Simulation summary

HSE06 predicts that N on O's site in C2H5NaO6P2Zn (P21/c) (site 4e at 0.38 0.54 0.08) has an E(1+/0) - E_VBM of 0.63 eV, an E_CBM - E(1+/0) of 5.95 eV, an E(0/1−) - E_VBM of 3.20 eV and an E_CBM - E(0/1−) of 3.38 eV. r2SCAN+rVV10 with HSE06 band edges predicts that a lithium-on-cadmium substitution (LiCd) in CdS (P63mc, #186) (2b site (1/3, 2/3, 0.25), under the growth conditions most favorable for the defect) (remark: further charges may be stable) has an energy of formation for net charge +1 with the electron chemical potential at the VBM of 1.07 eV and an energy of formation for net charge -1 with the electron chemical potential at the VBM of 1.52 eV. r2SCAN+rVV10 with HSE06 band edges predicts that a lithium-on-zinc substitution (LiZn) in CdZn2Te3 (Cc, #9) (on the 4a site, fractional coordinates 0.0, 0.25, 0.5) has an E(0/1−) - E_VBM of 0.06 eV and an E_CBM - E(0/1−) of 1.96 eV. r2SCAN+rVV10 gives the (11-20) MgHgSe2 surface (R3m, #160) (top layer MgHgSe2, then MgHgSe2) a scalar surface stress ½ Tr f (positive if tensile) of 0.3 N/m. r2SCAN+rVV10 gives the (116) In2GaAs3 surface (I-4m2, #119) (top layer In2GaAs3, then In2GaAs3) a computed surface bandgap Eg of 0.25 eV. r2SCAN predicts that the (0001) Sr2CaAg2Al7 surface (R-3m, #166) (top layer Sr, then 3 Al) has a work function of 1.8 eV. PBE0 predicts that Mg on Zr's site next to Si on Zr's site in monoclinic ZrO2 (P21/c) (remark: some electrons of Mg_Zr–Si_Zr(-3) may be the host's own) has an E(2−/3−) - E_VBM of 5.43 eV. r2SCAN+rVV10 with HSE06 band edges predicts that a scandium-on-hafnium substitution (ScHf) in HfI4 (C2/c, #15) (remark: further charges may be stable) has an E(0/1−) - E_VBM of 1.19 eV and an E_CBM - E(0/1−) of 1.68 eV. r2SCAN with HSE06 band edges gives a lithium-on-zinc substitution (LiZn) in Cu4CdZnSn2S8 (P-42m, #111) an E(0/1−) - E_VBM of 0.06 eV and an E_CBM - E(0/1−) of 1.07 eV. r2SCAN+rVV10 with HSE06 band edges gives P vacancy in Sr2AlGeP (P21/m) (in the growth that favours it most) (remark: further charges may be stable) an energy of formation for net charge +2 with the electron chemical potential at the VBM of 0.33 eV, an energy of formation for net charge +1 with the electron chemical potential at the VBM of 0.06 eV and an energy of formation for net charge 0 with the electron chemical potential at the VBM of 0.73 eV. r2SCAN gives the (01-12) MgB surface (R-3m, #166) (top layer Mg, then B) a work function of 3.7 eV. r2SCAN gives the (110) surface of BaB6 (Pm-3m) (ending in half a plane of BaB2 over 2 B) a scalar surface stress ½ Tr f (positive if tensile) of -0.8 N/m. r2SCAN with HSE06 band edges predicts that a carbon-on-oxygen substitution (CO) in β-PtO2 (in equilibrium with the host's decomposition products) (remark: further charges may be stable) has an energy of formation for net charge 0 with the electron chemical potential at the VBM of 4.27 eV. r2SCAN gives the niobium–vacancy complex (NbTi–VTi) in anatase TiO2 (I41/amd, #141) (remark: the host may rearrange around Nb_Ti–v_Ti(0)) a metastable E(0/1−) - E_VBM of 1.10 eV. HSE06 predicts that the nitrogen–zinc complex (NAs–ZnGa) in GaAs has a binding energy of the complex (p-type limit, EF = Ev, positive = bound) of 0.26 eV, a binding energy of the complex (EF = Ev + Eg/2, positive = bound) of 0.26 eV, a binding energy of the complex (n-type limit, EF = Ec, positive = bound) of 0.26 eV and a binding energy of the complex (neutral defects, positive = bound) of 0.26 eV. r2SCAN predicts that the oxygen–vacancy complex (OAs–VAs) in AlAs (remark: the host may rearrange around O_As–v_As(+2); O_As–v_As can rearrange into a lower defect) has a binding energy of the complex ((O_As–Vac_As)²⁺ from O_As¹⁺ + Vac_As¹⁺, positive = bound) of 0.25 eV.